Simulation summary

calcium carbonate (CaCO3) [P2_12_12_1, No. 19] by r²SCAN => B_0 103 GPa; vs experimental value: CaCO3 (calcite, R-3c): bulk modulus 74.8 GPa (isotropic polycrystalline average)
zinc arsenide (Zn3As2) [P6_3mc, No. 186], spin polarisation off by r²SCAN+rVV10 => theoretical VBM–CBM gap 0.0 eV; vs experimental value: Zn3As2 (tetragonal): band gap 0.93 eV (300 K)
YPdPt6Al4 [P-6m2, No. 187] by r²SCAN => V/N 16 Å3/atom
VSe5 [Cmcm, No. 63], (021) facet by r²SCAN+rVV10 => surface formation energy 0.3 J m⁻²